Q: What does HSE give for In2MgS4 in I422 (at 4 GPa)?
A: The calculated minimum direct energy gap is 1.600 eV and the median energy of optical transitions is 5.950 eV.

Q: What does GGA-PBEsol give for ordered In0.8Ga0.2N in I4/m (+1.6% uniaxial strain along [100], other dimensions held)?
A: The elastic strain energy is 2.648 meV per atom and the uniaxial stress (+ tensile, − compressive) is 4.567 GPa.

Q: What does r²SCAN give for In2La4O in I4/mmm?
A: The average volume per atom is 30.3 Å3/atom.

Task: estimate the GGA-PBEsol result for UGeSe in I4/mmm (+1.5% uniaxial strain along [001], other dimensions held).
Answer: density of states N(E) averaged over approximately E_F ± 0.2 eV 1.753 states/eV per atom, spin polarisation of the electronic states near the Fermi level 76.21 %, highest spin moment of any atom 1.700 Bohr magnetons, elastic strain energy 1.708 meV per atom and uniaxial stress (+ tensile, − compressive) 1.812 GPa
Experiment gives unstrained UGeSe (UGeTe type, I4/mmm) an ordered moment of 0.3 μB (for U).

Task: estimate the r²SCAN result for SnZr3Si in Cmmm.
Answer: calculated VBM–CBM gap 0.00 eV

Q: What does r²SCAN give for Sn3CdS4 in Pm-3m (-2.4% biaxial strain in the (001) plane)?
A: The average volume per atom is 22.5 Å3/atom.

Task: estimate the MACE-MPA-0 (machine-learned potential) result for VZr3CN3 in P4/mmm (remark: not the ground state).
Answer: C44 123.5 GPa, Poisson's ratio ν_H in the Hill approximation 0.252, polycrystalline longitudinal sound velocity 8.039 km s⁻¹, polycrystalline transverse sound velocity 4.628 km s⁻¹ and Θ_D (elastic) 675.0 K

Task: estimate the AM05 result for RhRuZrMg in P-42m (remark: doubtful: it includes the strain energy of another functional's geometry).
Answer: heat of formation -0.49 eV/atom

Q: What does HSE give for cubic SrTiO3 in Pm-3m (-2.4% biaxial strain in the (111) plane)?
A: The calculated VBM–CBM gap is 3.33 eV.
Experiment gives unstrained SrTiO3 (perovskite, Pm-3m) a band gap of 3.25 eV (indirect).

Task: estimate the PET-OMat-S (machine-learned potential) result for Zn2TlRbAs2 in P-3m1 (on the lattice of RbTlZn2Sb2).
Answer: bulk modulus 12 GPa

Q: What does HSE give for InPu2Ge in P4/mmm (remark: not the ground state; doubtful: it relaxed to a cell whose proportions differ from the given one's by over 8%)?
A: The calculated VBM–CBM gap is 0.00 eV.

Q: What does r²SCAN+D3(BJ) give for Mo3SSe5 in Cm?
A: The heat of formation is -0.80 eV/atom.

Task: estimate the r²SCAN result for MgSrS2O8 in R-3.
Answer: bulk modulus 65 GPa

Q: What does GGA-PBEsol give for VTiHfN4 in Cmc2_1?
A: The average volume per atom is 9.8 Å3/atom.

Q: What does HSE06+BSE give for CdHgMg2Te4 in P3m1 (on the lattice of Mg2HgZnTe4)?
A: The median energy of optical transitions is 4.183 eV.

Task: estimate the r²SCAN result for Mo3B4 in Immm.
Answer: mass per unit volume 8.178 g/cm3, avg. NN distance r_NN 2.026 angstrom, a 3.069 angstrom, cell length b 3.149 angstrom, cell length c 13.91 angstrom and mean radius of the first coordination shell around the molybdenum site 2.360 angstrom

Task: estimate the GFN1-xTB (tight binding) result for gamma-Si3N4 in Fd-3m (-0.8% uniaxial strain along [110]).
Answer: hole effective mass m_h* harmonically averaged over directions 0.923 m₀, elastic strain energy 0.834 meV per atom and uniaxial stress (+ tensile, − compressive) -3.715 GPa

Task: estimate the vdW-DF2 result for ordered HgSe0.8Te0.2 in Immm (remark: doubtful).
Answer: density of states N(E) averaged over approximately E_F ± 0.2 eV 0.558 states/eV per atom

Q: What does MS2 give for ZnHg3S2Te2 in P3m1 (remark: doubtful: it includes the strain energy of another functional's geometry)?
A: The heat of formation is -0.23 eV/atom.

Q: What does GGA-PBEsol give for AlCu2Mo in P4/mmm?
A: The average volume per atom is 12.9 Å3/atom.

Task: estimate the BEEF-vdW result for ZnGeF6 in P-31c.
Answer: calculated minimum direct energy gap 4.837 eV

Task: estimate the HSE result for In4NaI5 in R-3m (+3.6% biaxial strain in the (0001) plane, other dimensions held).
Answer: calculated minimum direct energy gap 2.307 eV

Task: estimate the PET-OMAD-S (machine-learned potential) result for Al5Pt3Ti in Imm2 (+1% uniaxial strain along [100]).
Answer: average volume per atom 17.4 Å3/atom

Q: What does HSEsol give for C8H7BrO2Ru in P-1?
A: The calculated minimum direct energy gap is 3.717 eV.

Task: estimate the WC result for Pt6SiSb in P4/mmm (remark: doubtful: it includes the strain energy of another functional's geometry).
Answer: heat of formation -0.22 eV/atom

Q: What does r²SCAN give for InZnY2 in Fm-3m?
A: The average volume per atom is 24.7 Å3/atom.

Task: estimate the GGA-PBEsol result for La3NOS2 in C2/m.
Answer: average volume per atom 22.2 Å3/atom

Q: What does r²SCAN+rVV10 give for PbGe2Br6 in C2/m?
A: The average volume per atom is 31.4 Å3/atom.

Task: estimate the HSE result for Rh4Co in I4/m (remark: without LO-TO splitting).
Answer: highest phonon wavenumber at q = 0 (without LO–TO splitting) 241 cm-1

Task: estimate the LDA result for MoTi4GeSi2 in Imm2 (remark: doubtful: it includes the strain energy of another functional's geometry).
Answer: heat of formation -0.47 eV/atom

Q: What does LMBJ give for In2HfZrF10 in Cm (remark: doubtful)?
A: The hole effective mass m_h* harmonically averaged over directions is 1.742 m₀.

Q: What does HSE give for FeHf2N in P6_3/mmc (remark: doubtful)?
A: The heat of formation is -0.77 eV/atom.